- triclinic ordered Ta0.25Nb0.75P2 (P1, #1), +3.6% equibiaxial strain in (001): r2SCAN meta-GGA maximum first-shell bond length around niobium 3.413 Å, relative change in the (001) interplanar spacing -2.490 %
- monoclinic HfNb2MoC4 (hafnium niobium molybdenum carbide) (C2/m, #12), [001] axis strained uniaxially by +0.75%: r2SCAN meta-GGA maximum first-shell bond length around niobium 2.298 Å, average Poisson strain -0.190 %
- NbW (Amm2), -1.6% uniaxial strain along [001]: r2SCAN meta-GGA maximum first-shell bond length around niobium 3.278 Å, average Poisson strain 0.643 %
- Nb4Co3Ni3Cu2 (Pm), +0.8% biaxial strain in the (001) plane: r2SCAN meta-GGA maximum first-shell bond length around niobium 2.995 Å, relative change in the (001) interplanar spacing -0.616 %
- orthorhombic NbNiSi3 (niobium nickel silicide) (Cmmm, #65), [001] axis strained uniaxially by +1.6%: r2SCAN meta-GGA maximum first-shell bond length around niobium 3.341 Å, average Poisson strain -0.367 %
- orthorhombic Nb-Mo compound Nb3Mo13 (Amm2, #38): r2SCAN meta-GGA maximum first-shell bond length around niobium 2.772 Å
- NbNiGe (Pnma), +2% biaxial strain in the (001) plane: r2SCAN meta-GGA maximum first-shell bond length around niobium 3.386 Å, relative change in the (001) interplanar spacing -1.775 %
- monoclinic Nb-Cr compound Nb6Cr (C2/m, #12), +1% equibiaxial strain in (010): r2SCAN meta-GGA maximum first-shell bond length around niobium 3.425 Å, relative change in the (010) interplanar spacing -1.157 %
- monoclinic Nb2Mo3Se10 (niobium molybdenum selenide) (Cm, #8), -1.2% equibiaxial strain in (001): r2SCAN+D3(BJ) maximum first-shell bond length around niobium 2.616 Å, relative change in the (001) interplanar spacing 0.397 %
- orthorhombic Nb-Au compound NbAu5 (Cmmm, #65), +2% equibiaxial strain in (001): r2SCAN meta-GGA maximum first-shell bond length around niobium 2.999 Å, relative change in the (001) interplanar spacing -3.094 %
- monoclinic CaNb2S6 (calcium niobium sulfide) (C2/m, #12), [100] axis strained uniaxially by -3%: HSE06 hybrid DFT maximum first-shell bond length around niobium 2.790 Å, average Poisson strain 1.098 %
- orthorhombic TiNb2MoS8 (titanium niobium molybdenum sulfide) (Imm2, #44), at 0.5 gigapascals: r2SCAN+D3(BJ) maximum first-shell bond length around niobium 2.464 Å, change in cell volume -1.131 %
- monoclinic WNbGe2Si2 (C2/m, #12), at 5 gigapascals: r2SCAN meta-GGA maximum first-shell bond length around niobium 2.706 Å, change in cell volume -2.496 %
- monoclinic NbRu3O8 (niobium ruthenium oxide) (C2/m, #12), +1% equibiaxial strain in (001): r2SCAN meta-GGA maximum first-shell bond length around niobium 1.998 Å, relative change in the (001) interplanar spacing -1.513 %
- orthorhombic Nb-Pd compound NbPd2 (Immm, #71), at 12 gigapascals: r2SCAN meta-GGA maximum first-shell bond length around niobium 2.773 Å, change in cell volume -4.934 %
- orthorhombic Hf3NbO8 (hafnium niobium oxide) (Cmmm, #65), [001] axis strained uniaxially by -1%: r2SCAN meta-GGA maximum first-shell bond length around niobium 2.179 Å, average Poisson strain 0.385 %
- triclinic ordered Ta1.5Nb0.5O3 (P-1, #2): r2SCAN meta-GGA maximum first-shell bond length around niobium 2.304 Å
- monoclinic Ti-Nb-Al compound Ti6NbAl5 (P2/m, #10), at 4 gigapascals: r2SCAN meta-GGA maximum first-shell bond length around niobium 2.949 Å, change in cell volume -2.983 %
- orthorhombic NbMoTe4 (niobium molybdenum telluride) (Amm2, #38): r2SCAN+rVV10 maximum first-shell bond length around niobium 2.798 Å
- orthorhombic Nb-Cr-Sn compound Nb6Cr2Sn (Imm2, #44), -3% equibiaxial strain in (001): r2SCAN meta-GGA maximum first-shell bond length around niobium 3.759 Å, relative change in the (001) interplanar spacing 3.329 %
- orthorhombic Nb-Mo-Ru compound Nb4Mo3Ru (Pmmm, #47), +1% equibiaxial strain in (001): r2SCAN meta-GGA maximum first-shell bond length around niobium 2.802 Å, relative change in the (001) interplanar spacing -0.972 %
- monoclinic ordered Ba0.5Sr0.5Nb2O6 (P2/m, #10), -2.4% equibiaxial strain in (100): r2SCAN meta-GGA maximum first-shell bond length around niobium 2.259 Å, relative change in the (100) interplanar spacing 3.004 %
- orthorhombic BiNbO4 (bismuth niobium oxide) (Cmc2_1, #36): r2SCAN meta-GGA maximum first-shell bond length around niobium 2.193 Å
- orthorhombic NbMoTi2O8 (niobium molybdenum titanium oxide) (C222, #21), -1.5% equibiaxial strain in (001): r2SCAN meta-GGA maximum first-shell bond length around niobium 2.032 Å, relative change in the (001) interplanar spacing 1.804 %
- monoclinic NbP2 (niobium phosphide) (C2/m, #12), -2% equibiaxial strain in (010): r2SCAN meta-GGA maximum first-shell bond length around niobium 3.337 Å, relative change in the (010) interplanar spacing 1.337 %
- Nb11Ru (Immm), +3% uniaxial strain along [010]: r2SCAN meta-GGA maximum first-shell bond length around niobium 3.485 Å, average Poisson strain -0.873 %
- Nb15Co (Cmmm): r2SCAN meta-GGA maximum first-shell bond length around niobium 3.336 Å
- orthorhombic TaNb5P6 (tantalum niobium phosphide) (Amm2, #38): r2SCAN meta-GGA maximum first-shell bond length around niobium 2.544 Å
- orthorhombic Nb3SnC (niobium tin carbide) (Cmcm, #63), +1% equibiaxial strain in (100): r2SCAN meta-GGA maximum first-shell bond length around niobium 2.207 Å, relative change in the (100) interplanar spacing -1.219 %
- orthorhombic ordered Ta0.75Nb0.25N (Imm2, #44), +0.5% equibiaxial strain in (010): r2SCAN meta-GGA maximum first-shell bond length around niobium 2.248 Å, relative change in the (010) interplanar spacing -0.173 %
- monoclinic Ta-Nb compound Ta2Nb9 (C2/m, #12), [001] axis strained uniaxially by +3%: r2SCAN meta-GGA maximum first-shell bond length around niobium 2.956 Å, average Poisson strain -1.237 %
- TaNbMo2 (Pmmm), -1% biaxial strain in the (010) plane: r2SCAN meta-GGA maximum first-shell bond length around niobium 2.794 Å, relative change in the (010) interplanar spacing 1.053 %